First-principles data

* second transition state of water-phase Ga-O scission in the Ga silicate model Ga(OH)$_2$(H$_2$O)-OSi(OH)$_3$ by HF, 3 further explicit waters, etchant at 1 mol/L, a path on which the metal first binds the new group; at this point: H transfer: B3LYP-D4/C-PCM gallium–oxygen separation along the bond to the leaving group 1.942 angstrom, imaginary frequency magnitude 529 cm^-1
* bare monoclinic HfO2(-111), band of the antisymmetric Mo-Cl stretch of Cl bonded to Hf and Mo (mixed with the skeletal bend at Mo bonded to four Cl and two O; one mode per cell) at the reacting site after the step MoCl5 → MoCl4* + Cl*, 1.3 nm² cell: r2SCAN+rVV10 (remark: the product may have lower forms; less sure, as it couples to atoms that were held) band composition (share of the assigned motion) 63 %
* V$_2$N (divanadium nitride) in P$\bar{3}$1m, #162, iridium in an interstitial position (Ir$_{i}$): DFT (r2SCAN) Ir Bader charge -1.86 e, magnetic moment on the Ir atom 0 Bohr magnetons, defect relaxation volume 20.0 Å3, shortest iridium-vanadium distance 2.20 angstrom
* Ga-site Mg near the a-SiO$_2$/a-InGaZnO$_4$ interface, z = 2.7 Å into amorphous InGaZnO$_4$, with z = 0 at interface 1: TASK (remark: one site in one model; the glass itself may hold the carrier; involves a charge at which the stack's own anions bond to each other; the same calculation in HSE06 missed its lab check) defect level (+1/-1) above E$_V$ of a-InGaZnO$_4$ 0.16 eV